SevenNet-0 (machine-learned potential) predicts that Ti2AgAl8 [P4/mmm, No. 123] has a wavenumber of the lowest-lying optical phonon at the Brillouin zone centre (negative if imaginary) of 57.65 cm^-1.
SevenNet-l3i5 (machine-learned potential) gives LiZn2GaS4 [I-42m, No. 121] a Hill shear modulus of 24.90 GPa, a Young's modulus (Voigt–Reuss–Hill average) of 65.08 GPa, a C11 of 76.09 GPa, a C12 of 44.34 GPa, a C13 of 47.09 GPa and a C33 of 76.91 GPa.
SevenNet-l3i5 (machine-learned potential) predicts that Ca2AuB [R3m, No. 160] has a Hill shear modulus of 12.37 GPa, a Young's modulus (Voigt–Reuss–Hill average) of 32.01 GPa, a C11 of 64.01 GPa, a C12 of 17.49 GPa, a C13 of 12.78 GPa and a C33 of 32.61 GPa.
PET-OMat-S (machine-learned potential) predicts that ZrCoNiSi2 [I-4m2] has a C44 of 94.45 GPa, a VRH Poisson's ratio of 0.295, a speed of sound (longitudinal, polycrystalline) of 6.501 km/s, a polycrystalline transverse sound velocity of 3.505 km/s and a Debye temperature from elastic constants of 487.4 K.
WC gives Li3Au [Fm-3m, No. 225] an E_form of -0.39 eV/atom.
optB88-vdW predicts that SnPtS2Te2 [P3m1, No. 156] (+2% biaxial strain in the (0001) plane, other dimensions held) has an electronic DOS in a window of about ±0.2 eV centered on the Fermi energy of 0.319 states/eV per atom.
HSE06 predicts that ZrPt2Ga [P63/mmc, No. 194] has a calculated band gap of 0.00 eV.
AM05 predicts that CaZnSi2 [R-3m, No. 166] (remark: doubtful) has an electronic DOS in a window of about ±0.2 eV centered on the Fermi energy of 0.378 states/eV per atom.
B1WC predicts that InAlO3 [R-3, No. 148] (on the lattice of GaAlO3) has a calculated band gap of 5.23 eV.
PBEsol predicts that Y2NiCu [Amm2, No. 38] (on the lattice of La2NiCu) has a calculated band gap of 0.00 eV.
LDA predicts that FePtNi [I4mm, No. 107] (+0.8% biaxial strain in the (110) plane) has an electronic DOS in a window of about ±0.2 eV centered on the Fermi energy of 0.933 states/eV per atom, an average electron speed at the Fermi level of 3.556 10⁵ m/s, a spin polarization P close to the Fermi level of -29.21 %, a highest spin moment of any atom of 2.594 μ_B, a ΔE vs. the undeformed cell of 1.355 meV/atom and a mean in-plane stress σ∥ (positive = tensile) of 2.259 GPa.
r2SCAN0 gives Si [P21/m, No. 11] a calculated min. direct gap of 1.593 eV. In experiments on Si (Fd-3m), the smallest direct gap is 3.5 eV (single crystal, approximate).
PBEsol gives ScY2Ga2N5 [R3m] a bulk elastic modulus of 136 GPa.
HSE06 gives B2CSe [I-42d, No. 122] a calculated band gap of 1.59 eV.
r2SCAN predicts that ordered Sn0.5Ge0.5Se0.5Te0.5 [R3m, No. 160] (at 1.5 GPa) (remark: without LO-TO splitting) has an ω_max(Γ) of 178 cm^-1.
BLYP predicts that LaPbSbO6 [P312, No. 149] has an average electron effective mass of 0.51 m_e.
LDA gives Ca2AgIn [P4/mmm] (remark: doubtful: it includes the strain energy of another functional's geometry) an E_form of -0.41 eV/atom.
SG4 predicts that Ba4Ir2Pt2C3N [Fmmm, No. 69] has an average volume per atom of 21.0 Å³ per atom.
r2SCAN+rVV10 predicts that Sn3CdO4 [Amm2, No. 38] has an E_form of -1.32 eV/atom.
PET-OMat-S (machine-learned potential) predicts that ZrCoAs [F-43m] (+1.2% biaxial strain in the (001) plane) (remark: without LO-TO splitting) has an ω_max(Γ) of 241 cm^-1.
r2SCAN predicts that AuB [P4/nmm, No. 129] has an electronic DOS in a window of about ±0.2 eV centered on the Fermi energy of 0.295 states/eV per atom, an average electron speed at the Fermi level of 6.628 10⁵ m/s, an unscreened plasma energy averaged over polarisation directions of 5.875 eV, an ab-plane unscreened plasma frequency of 5.332 eV, a Drude plasma frequency for light polarized along c of 6.834 eV and a ρ × λ (directional average) of 11.41 10⁻¹⁶ Ω m².
PBEsol predicts that SnGe2SeTeS [Cm, No. 8] has a density ρ of 5.738 g/cm³, an average nearest-neighbor distance of 2.647 Å, a lattice parameter a of 22.05 Å, a lattice constant b of 4.032 Å, a length of lattice vector c of 6.804 Å and a conventional unit cell angle β of 105.9 deg.
r2SCAN predicts that NiAl2 [Cmcm, No. 63] has a density ρ of 4.770 g/cm³, an average nearest-neighbor distance of 2.518 Å, a lattice parameter a of 3.512 Å, a lattice constant b of 11.53 Å, a length of lattice vector c of 3.874 Å and a ⟨dNN⟩ (Ni site, 12-fold coordination) of 2.654 Å.
OFR2 gives ordered Sn0.5Ge1.5C [P3m1, No. 156] (+0.8% biaxial strain in the (0001) plane) an average volume per atom of 17.1 Å³ per atom.
PET-OMAD-S (machine-learned potential) gives Hf2ZrTiN4 [P3m1] a bulk elastic modulus of 248 GPa.
SOGGA predicts that Ta2Sn [I4/mmm, No. 139] has an E_form of -0.10 eV/atom.
LDA predicts that PdCu3 [I4/mmm] has an electronic DOS in a window of about ±0.2 eV centered on the Fermi energy of 0.321 states/eV per atom and an average electron speed at the Fermi level of 8.018 10⁵ m/s.
PBEsol gives TaCu2 [I4/mmm, No. 139] a ρ × λ (directional average) of 5.664 10⁻¹⁶ Ω m², a basal-plane ρλ of 4.937 10⁻¹⁶ Ω m², a c-axis resistivity–mean free path product of 8.026 10⁻¹⁶ Ω m², a VRH Poisson's ratio of 0.363, a speed of sound (longitudinal, polycrystalline) of 4.515 km/s and a polycrystalline transverse sound velocity of 2.092 km/s.
r2SCAN predicts that YPd2Al [P63/mmc, No. 194] (at 3 GPa) has an average volume per atom of 18.2 Å³ per atom.
r2SCAN predicts that CaMgSeS [Amm2, No. 38] (-3.6% uniaxial strain along [010]) has a wavenumber of the lowest-lying optical phonon at the Brillouin zone centre (negative if imaginary) of -121.2 cm^-1.
HSE06 gives GaY2BP4 [Pm, No. 6] an E_form of -0.72 eV/atom.
SOGGA11 predicts that Hg2ZnSeTe2 [Imm2, No. 44] (-3.6% uniaxial strain along [100], other dimensions held) has a wavenumber of the lowest-lying optical phonon at the Brillouin zone centre (negative if imaginary) of -27.48 cm^-1.